Q: What does HSE06 (partly with r2SCAN force constants) + T-matrix and Boltzmann transport give for a Sn atom occupying a Ga lattice site (Sn_{Ga}) in zinc-blende gallium(III) phosphide [F-43m, No. 216] (defects of charge +1 at 1 × 10²⁰ cm⁻³, no scattering by free electrons or holes) (remark: the same calculation in r2SCAN missed its lab check on dopants that give free carriers; the defect's scattering is probably a little low)?
A: The κph at 300 K for a 20 nm phonon-boundary scattering length is 7.16 W/(m·K), the κph at 300 K for a 100 nm phonon-boundary scattering length is 16.8 W/(m·K) and the κph at 300 K for a 1000 nm phonon-boundary scattering length is 36.3 W/(m·K).

Task: estimate the HSE06 (partly with r2SCAN force constants) + T-matrix and Boltzmann transport result for As at an interstitial site (As_{i}) in cubic indium(III) oxide (q = +3, without phonon-carrier scattering) (remark: the same calculation in r2SCAN missed its lab check on dopants that give free carriers; the defect's scattering is probably a little low; rough, as it's largely extrapolated to long waves; rough, as an atom is too loosely held to be harmonic).
Answer: lattice thermal conductivity (LTC) with 1 × 10^21 defects/cm^3 at T = 300 K 1.96 W/(m·K)

Task: estimate the HSE06 (partly with r2SCAN force constants) + T-matrix and Boltzmann transport result for As at an interstitial site (As_{i}) in carbon (C) [Fd-3m, No. 227] (1 × 10^20 defects per cm^3, each with charge +1 and 2 unpaired electrons, no phonon scattering by free carriers) (remark: the same calculation in r2SCAN missed its lab check on dopants that give free carriers; leaves out scattering by the defect's spin or reorientation; from a small supercell, whose images affect the defect strongly).
Answer: κph at 300 K for a 20 nm phonon-boundary scattering length 57.7 W/(m·K), κph at 300 K for a 100 nm phonon-boundary scattering length 135 W/(m·K) and κph at 300 K for a 1000 nm phonon-boundary scattering length 218 W/(m·K)

Q: What does HSE06 (partly with r2SCAN force constants) + T-matrix and Boltzmann transport give for a Sc atom occupying a C lattice site (Sc_{C}) in 3C-silicon carbide [F-43m, No. 216] (+3 charge state, Sc relaxes to an interstitial-like position next to the vacated site, phonon scattering by free carriers not included) (remark: the same calculation in r2SCAN missed its lab check on dopants that give free carriers; the defect's scattering is probably a little low; from a small supercell, whose images affect the defect strongly; rough, as an atom is too loosely held to be harmonic)?
A: The phonon thermal conductivity at 300 K and a defect density of 1 × 10¹⁷ cm⁻³ is 526 W/(m·K), the phonon heat conductivity for 1 × 10¹⁸ defects per cubic centimetre at 300 K is 496 W/(m·K), the phonon contribution to the thermal conductivity at 300 K with 1 × 10¹⁹ defects per cm³ is 358 W/(m·K) and the kph (300 K, defect conc. 1e20 cm⁻³) is 139 W/(m·K).

Task: estimate the PBEsol (partly with r2SCAN force constants) + T-matrix and Boltzmann transport result for interstitial Li in alpha-Al2O3 [R-3c] (charge +1, no free-carrier scattering, averaged over directions) (remark: the same calculation in r2SCAN missed its lab check on dopants that give free carriers; the defect's scattering is probably a little low).
Answer: phonon thermal conductivity at 300 K and a defect density of 1 × 10¹⁷ cm⁻³ 36.5 W/(m·K), phonon heat conductivity for 1 × 10¹⁸ defects per cubic centimetre at 300 K 36.4 W/(m·K), phonon contribution to the thermal conductivity at 300 K with 1 × 10¹⁹ defects per cm³ 36.1 W/(m·K), kph (300 K, defect conc. 1e20 cm⁻³) 33.6 W/(m·K) and lattice thermal conductivity (LTC) with 1 × 10^21 defects/cm^3 at T = 300 K 24.8 W/(m·K)

Task: estimate the PBEsol (partly with r2SCAN force constants) + T-matrix and Boltzmann transport result for Si on Sb's site in AlSb [F-43m] (charge -1, no free-carrier scattering) (remark: the same calculation in r2SCAN missed its lab check on dopants that give free carriers; the defect's scattering is probably a little low).
Answer: phonon thermal conductivity at 300 K and a defect density of 1 × 10¹⁷ cm⁻³ 40.7 W/(m·K), phonon heat conductivity for 1 × 10¹⁸ defects per cubic centimetre at 300 K 40.3 W/(m·K), phonon contribution to the thermal conductivity at 300 K with 1 × 10¹⁹ defects per cm³ 37.6 W/(m·K), kph (300 K, defect conc. 1e20 cm⁻³) 26.6 W/(m·K) and lattice thermal conductivity (LTC) with 1 × 10^21 defects/cm^3 at T = 300 K 11.2 W/(m·K)

Task: estimate the PBEsol (partly with r2SCAN force constants) + T-matrix and Boltzmann transport result for Mo at an interstitial site (Mo_{i}) in w-aluminum nitride (neutral defects, 1 × 10²⁰ cm⁻³, directionally averaged) (remark: the same calculation in r2SCAN missed its lab check; from a small supercell, whose images affect the defect strongly).
Answer: κL (300 K, massless defect, IFC perturbation only) 174 W/(m·K)

Task: estimate the PBEsol (partly with r2SCAN force constants) + T-matrix and Boltzmann transport result for an Au atom occupying a Ga lattice site (Au_{Ga}) in monoclinic gallium(III) oxide (octahedral Ga site, +2 charge state, phonon-carrier scattering neglected, defect concentration 1×10²⁰ cm⁻³, lattice parameters b < c < a) (remark: the same calculation in r2SCAN missed its lab check on dopants that give free carriers; the defect's scattering is probably a little low).
Answer: lattice thermal conductivity along the a axis at 300 K 10.9 W/(m·K), lattice contribution to the thermal conductivity along [010] at 300 K 17.7 W/(m·K) and κ_lat normal to the ab plane at 300 K 14.3 W/(m·K)

Q: What does HSE06 (partly with r2SCAN force constants) + T-matrix and Boltzmann transport give for a Zr atom occupying an In lattice site (Zr_{In}) in cubic indium(III) arsenide [F-43m, No. 216] (defects of charge +1 at 1 × 10²⁰ cm⁻³, no scattering by free electrons or holes) (remark: the same calculation in r2SCAN missed its lab check on dopants that give free carriers; the defect's scattering is probably a little low)?
A: The κ_lat at 300 K with the defect modeled as a pure force-constant perturbation is 17.1 W/(m·K).

Task: estimate the PBEsol (partly with r2SCAN force constants) + T-matrix and Boltzmann transport result for an I atom occupying an As lattice site (I_{As}) in ZB gallium(III) arsenide (defects of charge +2 at 1 × 10²⁰ cm⁻³, no scattering by free electrons or holes) (remark: the same calculation in r2SCAN missed its lab check on dopants that give free carriers).
Answer: lattice thermal conductivity κL at 300 K in the mass-only approximation for defect scattering 30.9 W/(m·K)

Task: estimate the HSE06 (partly with r2SCAN force constants) + T-matrix and Boltzmann transport result for Cr at an interstitial site (Cr_{i}) in cubic boron phosphide (electrically neutral) (remark: the same calculation in r2SCAN missed its lab check; from a small supercell, whose images affect the defect strongly).
Answer: phonon thermal conductivity at 300 K and a defect density of 1 × 10¹⁷ cm⁻³ 533 W/(m·K), phonon heat conductivity for 1 × 10¹⁸ defects per cubic centimetre at 300 K 513 W/(m·K), phonon contribution to the thermal conductivity at 300 K with 1 × 10¹⁹ defects per cm³ 395 W/(m·K), kph (300 K, defect conc. 1e20 cm⁻³) 186 W/(m·K) and lattice thermal conductivity (LTC) with 1 × 10^21 defects/cm^3 at T = 300 K 65.8 W/(m·K)

Q: What does r2SCAN + T-matrix and Boltzmann transport give for a Na atom occupying a Hf lattice site (Na_{Hf}) in monoclinic hafnia (defects of charge -3 at 1 x 10^20 /cm^3, no scattering by free electrons or holes, axis convention c > b > a) (remark: this method missed its lab check on dopants that give free carriers; the defect's scattering is probably a little low; the host's anharmonic force constants fit less well than usual)?
A: The lattice thermal conductivity along the a axis at 300 K is 10.4 W/(m·K), the lattice contribution to the thermal conductivity along [010] at 300 K is 11.6 W/(m·K) and the κ_lat normal to the ab plane at 300 K is 8.98 W/(m·K).

Q: What does PBEsol (partly with r2SCAN force constants) + T-matrix and Boltzmann transport give for Ca on In's site in zinc-blende InP [F-43m] (charge -1, no free-carrier scattering, 1e20 defects/cm³) (remark: the same calculation in r2SCAN missed its lab check on dopants that give free carriers; the defect's scattering is probably a little low)?
A: The κ_lat at 300 K with the defect modeled as a pure force-constant perturbation is 19.1 W/(m·K).

Task: estimate the r2SCAN + T-matrix and Boltzmann transport result for a Mg atom occupying a B lattice site (Mg_{B}) in c-boron nitride (defects of charge -1 at 1 × 10²⁰ cm⁻³, no scattering by free electrons or holes) (remark: this method missed its lab check on dopants that give free carriers).
Answer: lattice thermal conductivity κL at 300 K in the mass-only approximation for defect scattering 575 W/(m·K)

Task: estimate the r2SCAN + T-matrix and Boltzmann transport result for a Hf atom occupying a Si lattice site (Hf_{Si}) in beta-silicon nitride (neutral defect, directionally averaged) (remark: this method missed its lab check; rough, as it's largely extrapolated to long waves; this method makes the pure crystal's conductivity far too high).
Answer: lattice thermal conductivity (LTC) with 1 × 10^21 defects/cm^3 at T = 300 K 16.6 W/(m·K)

Task: estimate the HSE06 (partly with r2SCAN force constants) + T-matrix and Boltzmann transport result for a Sc atom occupying a Sn lattice site (Sc_{Sn}) in rutile stannic oxide (q = -1, defect density 1×10²⁰ cm⁻³, without phonon-carrier scattering, orientational average) (remark: the same calculation in r2SCAN missed its lab check on dopants that give free carriers; the defect's scattering is probably a little low).
Answer: κ_lat at 300 K with the defect modeled as a pure force-constant perturbation 44.2 W/(m·K)

Q: What does r2SCAN + T-matrix and Boltzmann transport give for O at a substitutional site (O_{Ge}) in diamond-cubic germanium [Fd-3m, No. 227] (defect charge -2, off-center O resembling an interstitial next to a vacancy, scattering by free carriers excluded, 1e20 defects per cm³) (remark: this method missed its lab check on dopants that give free carriers; rough, as its electronic state depends on the k-points; rough, as an atom is too loosely held to be harmonic; sensitive to a small gap between the defect's levels)?
A: The lattice thermal conductivity κL at 300 K in the mass-only approximation for defect scattering is 52.5 W/(m·K) and the κ_lat at 300 K with the defect modeled as a pure force-constant perturbation is 22.6 W/(m·K).

Task: estimate the r2SCAN + T-matrix and Boltzmann transport result for Pd at a substitutional site (Pd_{Si}) in c-silicon (uncharged defects, concentration 1×10^20 cm^-3) (remark: this method missed its lab check; rough, as its electronic state depends on the k-points; rough, as an atom is too loosely held to be harmonic).
Answer: lattice thermal conductivity κL at 300 K in the mass-only approximation for defect scattering 81.6 W/(m·K) and κ_lat at 300 K with the defect modeled as a pure force-constant perturbation 39.3 W/(m·K)

Task: estimate the PBEsol (partly with r2SCAN force constants) + T-matrix and Boltzmann transport result for a N atom occupying an O lattice site (N_{O}) in indium gallium zinc oxide (ZnInGaO4) [R3m, No. 160] (ordered structure, O site coordinated by 3 Ga and 1 Zn, -1 charge state, electron-phonon scattering neglected, defect concentration 1×10²⁰ cm⁻³, directionally averaged) (remark: the same calculation in r2SCAN missed its lab check on dopants that give free carriers; the real, disordered material conducts heat much less well).
Answer: lattice thermal conductivity κL at 300 K in the mass-only approximation for defect scattering 23.2 W/(m·K)

Task: estimate the r2SCAN + T-matrix and Boltzmann transport result for interstitial Si in zinc-blende AlP [F-43m] (charge +2, no free-carrier scattering) (remark: this method missed its lab check on dopants that give free carriers; the defect's scattering is probably a little low; rough, as an atom is too loosely held to be harmonic).
Answer: phonon thermal conductivity at 300 K and a defect density of 1 × 10¹⁷ cm⁻³ 105 W/(m·K), phonon heat conductivity for 1 × 10¹⁸ defects per cubic centimetre at 300 K 101 W/(m·K), phonon contribution to the thermal conductivity at 300 K with 1 × 10¹⁹ defects per cm³ 83.6 W/(m·K), kph (300 K, defect conc. 1e20 cm⁻³) 38.9 W/(m·K) and lattice thermal conductivity (LTC) with 1 × 10^21 defects/cm^3 at T = 300 K 10.8 W/(m·K)

Task: estimate the PBEsol (partly with r2SCAN force constants) + T-matrix and Boltzmann transport result for a vacancy on O's site in MgO [Fm-3m] (neutral) (remark: the same calculation in r2SCAN missed its lab check; the change in the bonds probably reaches beyond the atoms calculated; a lower structure may have been missed; this charge state may not be the stable one).
Answer: phonon thermal conductivity at 300 K and a defect density of 1 × 10¹⁷ cm⁻³ 54.2 W/(m·K), phonon heat conductivity for 1 × 10¹⁸ defects per cubic centimetre at 300 K 54.2 W/(m·K), phonon contribution to the thermal conductivity at 300 K with 1 × 10¹⁹ defects per cm³ 53.8 W/(m·K), kph (300 K, defect conc. 1e20 cm⁻³) 50.1 W/(m·K) and lattice thermal conductivity (LTC) with 1 × 10^21 defects/cm^3 at T = 300 K 34.2 W/(m·K)

Task: estimate the r2SCAN + Boltzmann transport (3- and 4-phonon scattering) result for zinc-blende cadmium telluride [F-43m, No. 216] (remark: well above measurements, though those samples conduct poorly).
Answer: κL (300 K, isotopically pure) 6.24 W/(m·K)

Task: estimate the PBEsol (partly with r2SCAN force constants) + T-matrix and Boltzmann transport result for a Ba atom occupying a Ga lattice site (Ba_{Ga}) in wurtzite gallium(III) nitride [P63mc, No. 186] (defects of charge -1 at 1 × 10²⁰ cm⁻³, no scattering by free electrons or holes) (remark: the same calculation in r2SCAN missed its lab check on dopants that give free carriers; the defect's scattering is probably a little low; from a small supercell, whose images affect the defect strongly).
Answer: in-plane (⊥ c) lattice thermal conductivity at 300 K 78.4 W/(m·K) and κL ∥ c at 300 K 75.8 W/(m·K)